We ran r²SCAN on monoclinic Ni<sub>3</sub>Te<sub>2</sub> [#11] and found that its mean atoms-in-molecules (AIM) basin volume for Ni is 12.1 Å³ and its mean atoms-in-molecules (AIM) basin volume for Te is 25.2 Å³.